formula  space group  method  result
Li2EuYF8  I-4  r2SCAN  mean Bader basin volume V_Bader of Li 3.1 Å^3; mean Bader basin volume V_Bader of Eu 14.0 Å^3; mean Bader basin volume V_Bader of Y 11.6 Å^3; mean Bader basin volume V_Bader of F 14.3 Å^3
MnGeO2  P21  r2SCAN+U+rVV10  conduction-band mass along the layers 0.57 m_e; density of states effective mass for electrons 1.6 m_e; N_C (300 K) 5e+19 cm⁻³; CB1–CB2 separation within the CBM spin channel 0.01 eV; hole effective mass 1.6 m_e; hole effective mass parallel to the layers 1.2 m_e